Calculated properties

PBE0-D3(BJ)/SMD//B3LYP-D4 gives the aqueous cleavage of the In-O bond of In(OH)2(H2O)-OZn(OH)(H2O)2 (a cluster model of an oxide of In, Ga, Zn or Sn, such as IGZO or ITO) by OH⁻ (1 M etchant, +3 explicit H2O, hydrolytic cleavage) (remark: this method missed its lab check; the change with temperature is unreliable; the metal has fewer neighbors than in many solids, so may react far more easily than its film; the metal may hold too few waters; ωB97M-V's barriers on metals are below measured ones; forms with a further bridge, which can be much lower, were left out) a log10 of the reaction rate per bond in 1/s from the Eyring equation at 80 °C with 1 M etchant of 7.8.
PBE0-D3(BJ)/SMD//B3LYP-D4 predicts that the aqueous cleavage of the Si-N bond of Si(NH2)3-NHSiH3 (a cluster model of silicon nitride) by H2O2 (keeping its O-O bond) (3 extra explicit H2O, [etchant] = 1 M, associative pathway) (remark: this method missed its lab check; the change with temperature is unreliable; ωB97M-V's Si-N barriers are far below those from measured etch rates) has a log10 of the reaction rate per bond in 1/s from the Eyring equation at 80 °C with 1 M etchant of 3.7.
PBE0-D3(BJ)/SMD//B3LYP-D4 gives the aqueous cleavage of the Si-H bond of Si(BH3⁻)(SiH3)(OH)-H (a cluster model of silicon with boron) by HF (3 further explicit waters, etchant at 1 mol/L, associative path) (remark: this method missed its lab check; the change with temperature is unreliable) a log10 of the reaction rate per bond in 1/s from the Eyring equation at 80 °C with 1 M etchant of -4.2.
r2SCAN-D4/SMD//B3LYP-D4 gives the aqueous cleavage of the Si-O bond of Si(CH3)3-OSi(OH)3 (a cluster model of a silylated oxide or low-k film) by OH⁻ with N(CH3)4⁺ (with 3 extra water molecules treated explicitly, 1 mol L⁻¹ preassembled etchant, via an associative pathway) (remark: this method missed its lab check; the change with temperature is unreliable) a common logarithm of the transition-state theory (TST) rate per bond per second with 1 molar pre-associated etchant at 80 °C of -0.4.
r2SCAN-D4/SMD//B3LYP-D4 predicts that the aqueous cleavage of the Si-Ge bond of Si(OH)3-GeH3 (a cluster model of SiGe) by F⁻ (3 further explicit waters, etchant at 1 mol/L, associative path) (remark: this method missed its lab check; the change with temperature is unreliable; ωB97M-V's barriers for Ge and SiGe are far above those from measured etch rates) has a log10 of the reaction rate per bond in 1/s from the Eyring equation at 80 °C with 1 M etchant of 6.6.
ωB97M-V/C-PCM//B3LYP-D4 predicts that the aqueous cleavage of the Si-O bond of Si(OSiH3)2(CH3)-OSiH3 (a cluster model of a low-k organosilicate) by water (helped by ethylenediamine) (3 further explicit waters, etchant at 1 mol/L, associative path) (remark: this method missed its lab check; the change with temperature is unreliable) has a log10 of the reaction rate per bond in 1/s from the Eyring equation at 80 °C with 1 M etchant of 2.1.
PBE0-D3(BJ)/SMD//B3LYP-D4 predicts that the aqueous cleavage of the Sn-O bond of Sn(OH)3-OSn(OH)3 (a cluster model of SnO2) by acid hydrolysis with H3O⁺ (1 further explicit water, etchant at 1 mol/L, hydrolysis) (remark: this method missed its lab check; the change with temperature is unreliable; the metal has fewer neighbors than in many solids, so may react far more easily than its film; the metal may hold too few waters; with so few waters the separated reactants lie too high, so the etchant seems too reactive; ωB97M-V's barriers on metals are below measured ones; forms with a further bridge, which can be much lower, were left out) has a log10 of the reaction rate per bond in 1/s from the Eyring equation at 80 °C with 1 M etchant of 8.0 and a log10 of the reaction rate per bond in 1/s from the Eyring equation at 160 °C with 1 M etchant of 9.0.
ωB97M-V/C-PCM//B3LYP-D4 gives the aqueous cleavage of the Si-C bond of Si(OH)3-CH2Cl (a cluster model of a low-k film, as made or after a plasma) by HF (3 extra explicit H2O, [etchant] = 1 M, associative pathway) (remark: this method missed its lab check; the change with temperature is unreliable) a log10 of the reaction rate per bond in 1/s from the Eyring equation at 80 °C with 1 M etchant of -10.9.
LC-ωPBE-D3(BJ)/SMD//B3LYP-D4 predicts that Si–O bond cleavage in Si(OSiH3)(OH)2-OSiH3 (SiO2 cluster model) by OH⁻ and N(CH3)4⁺ in aqueous solution (with 3 extra water molecules treated explicitly, 1 mol L⁻¹ preassembled etchant, via an associative pathway) (remark: this method missed its lab check; the change with temperature is unreliable) has a common logarithm of the transition-state theory (TST) rate per bond per second with 1 molar pre-associated etchant at 80 °C of 3.3.
LC-ωPBE-D3(BJ)/SMD//B3LYP-D4 predicts that the aqueous Ge–Si oxidation reaction between H2O2 and the Ge(SiH3)2(OH)–SiH3 molecular cluster model of SiGe (1 M etchant, +3 explicit H2O, multi-step oxidation) (remark: this method missed its lab check; the change with temperature is unreliable; ωB97M-V's barriers for Ge and SiGe are far above those from measured etch rates) has a log10 of the reaction rate per bond in 1/s from the Eyring equation at 80 °C with 1 M etchant of -9.8.
PBE0-D3(BJ)/SMD//B3LYP-D4 predicts that the aqueous cleavage of the Si-O bond of Si(OH)3-OH by HF2⁻ with NH4⁺ (with 3 extra water molecules treated explicitly, 1 mol L⁻¹ preassembled etchant, via an associative pathway) (remark: this method missed its lab check; the change with temperature is unreliable) has a common logarithm of the transition-state theory (TST) rate per bond per second with 1 molar pre-associated etchant at 80 °C of 4.3.
ωB97M-V/C-PCM//B3LYP-D4 gives water attack on cluster-modeled SiGe (Ge(SiH3)2F-SiH3) with Ge-Si bond rupture in aqueous solution (+3 explicit H2O, pure H2O, associative) (remark: this method missed its lab check; the change with temperature is unreliable; ωB97M-V's barriers for Ge and SiGe are far above those from measured etch rates) a log10 k (Eyring, per bond, k in s⁻¹, 80 °C, pure water) of -14.3 and a log10 k (Eyring, per bond, k in s⁻¹, 160 °C, pure water) of -10.8.
r2SCAN-D4/SMD//B3LYP-D4 gives the aqueous cleavage of the Si-N bond of Si(SiH3)(NH2)2-NHSiH3 (a cluster model of silicon-rich nitride) by OH⁻ (3 extra explicit H2O, [etchant] = 1 M, associative pathway) (remark: this method missed its lab check; the change with temperature is unreliable; ωB97M-V's Si-N barriers are far below those from measured etch rates) a log10 of the reaction rate per bond in 1/s from the Eyring equation at 80 °C with 1 M etchant of 4.4.
r2SCAN-D4/SMD//B3LYP-D4 predicts that the aqueous reaction of H3PO4 with Si(NH2)2(OH)–N(SiH3)2 (a molecular model of silicon nitride) to cleave the Si–N linkage (3 extra explicit H2O, [etchant] = 1 M, associative pathway) (remark: this method missed its lab check; the change with temperature is unreliable; probably overstates the barrier, as another protonated group would leave first; ωB97M-V's Si-N barriers are far below those from measured etch rates) has a log10 of the reaction rate per bond in 1/s from the Eyring equation at 80 °C with 1 M etchant of 5.5 and a log10 of the reaction rate per bond in 1/s from the Eyring equation at 160 °C with 1 M etchant of 6.8.
PBE0-D3(BJ)/SMD//B3LYP-D4 predicts that the oxidative attack of aqueous H2O2 on the Si–C bond of the Si(OSiH3)3-CH3 cluster used to model a low-κ organosilicate (1 M etchant, +3 explicit H2O, multi-step oxidation) (remark: this method missed its lab check; the change with temperature is unreliable) has a log10 of the reaction rate per bond in 1/s from the Eyring equation at 80 °C with 1 M etchant of -13.2.
PBE0-D3(BJ)/SMD//B3LYP-D4 gives the aqueous cleavage of the Ge-O bond of Ge(OH)3-OH by HCl (3 further explicit waters, etchant at 1 mol/L, its parts already together, associative path) (remark: this method missed its lab check; the change with temperature is unreliable) a common logarithm of the transition-state theory (TST) rate per bond per second with 1 molar pre-associated etchant at 80 °C of 7.6.
ωB97M-V/C-PCM//B3LYP-D4 predicts that the aqueous cleavage of the Si-O bond of Si(CH(CH3)2)(OH)2-OSiH3 (a cluster model of a low-k film or a silane's monolayer) by HF with H3O⁺ (3 further explicit waters, etchant at 1 mol/L, its parts already together, associative path) (remark: this method missed its lab check; the change with temperature is unreliable) has a common logarithm of the transition-state theory (TST) rate per bond per second with 1 molar pre-associated etchant at 80 °C of 1.1.
LC-ωPBE-D3(BJ)/SMD//B3LYP-D4 gives the aqueous cleavage of the Si-O bond of Si(CH3)3-OSi(OH)3 (a cluster model of a silylated oxide or low-k film) by HF (3 further explicit waters, etchant at 1 mol/L, associative path) (remark: this method missed its lab check; the change with temperature is unreliable) a log10 of the reaction rate per bond in 1/s from the Eyring equation at 80 °C with 1 M etchant of -6.5.
ωB97M-V/C-PCM//B3LYP-D4 predicts that breaking of the Si–O bond in the SiO2 model compound Si(OH)2F-OSi(OH)3 by HF combined with HCl under aqueous conditions (with 3 extra water molecules treated explicitly, 1 mol L⁻¹ preassembled etchant, via an associative pathway) (remark: this method missed its lab check; the change with temperature is unreliable) has a common logarithm of the transition-state theory (TST) rate per bond per second with 1 molar pre-associated etchant at 80 °C of 5.5.
LC-ωPBE-D3(BJ)/SMD//B3LYP-D4 predicts that acid hydrolysis of the W–O bond in the WO3 cluster model WO2(OH)-OWO2OH by aqueous H3O⁺ (1 M etchant, +3 explicit H2O, hydrolytic cleavage) (remark: this method missed its lab check; the change with temperature is unreliable; probably too high, as the hydronium must stay beside the bond; the metal has fewer neighbors than in many solids, so may react far more easily than its film; the metal may hold too few waters; ωB97M-V's barriers on metals are below measured ones; forms with a further bridge, which can be much lower, were left out) has a log10 of the reaction rate per bond in 1/s from the Eyring equation at 80 °C with 1 M etchant of 3.8 and a log10 of the reaction rate per bond in 1/s from the Eyring equation at 160 °C with 1 M etchant of 3.3.
PBE0-D3(BJ)/SMD//B3LYP-D4 gives Si-N bond breaking by OH⁻(aq) in SiCN modeled as a Si(CH3)(NH2)2-NHSiH3 cluster (3 extra explicit H2O, [etchant] = 1 M, associative pathway) (remark: this method missed its lab check; the change with temperature is unreliable; ωB97M-V's Si-N barriers are far below those from measured etch rates) a log10 of the reaction rate per bond in 1/s from the Eyring equation at 80 °C with 1 M etchant of 0.6.
ωB97M-V/C-PCM//B3LYP-D4 predicts that the aqueous cleavage of the Si-N bond of Si(OH)3-NHSi(CH3)3 (a cluster model of SiCN) by acid hydrolysis with H3O⁺ (3 further explicit waters, etchant at 1 mol/L, associative path) (remark: this method missed its lab check; the change with temperature is unreliable; ωB97M-V's Si-N barriers are far below those from measured etch rates) has a log10 of the reaction rate per bond in 1/s from the Eyring equation at 80 °C with 1 M etchant of 4.8 and a log10 of the reaction rate per bond in 1/s from the Eyring equation at 160 °C with 1 M etchant of 4.3.
r2SCAN-D4/SMD//B3LYP-D4 predicts that the aqueous cleavage of the Si-O bond of Si(OH)2-O in the ring Si(OH)2O(SiH2O)2 (a cluster model of strained SiO2) by water (+3 explicit H2O, pure H2O, associative) (remark: this method missed its lab check; the change with temperature is unreliable) has a log10 k (Eyring, per bond, k in s⁻¹, 80 °C, pure water) of 1.2 and a log10 k (Eyring, per bond, k in s⁻¹, 160 °C, pure water) of 1.7.
ωB97M-V/C-PCM//B3LYP-D4 predicts that the cleavage of the Si–Si bond in the Si cluster model SiH2F-SiH3 by HF in water (3 extra explicit H2O, [etchant] = 1 M, associative pathway) (remark: this method missed its lab check; the change with temperature is unreliable) has a log10 of the reaction rate per bond in 1/s from the Eyring equation at 80 °C with 1 M etchant of -2.7.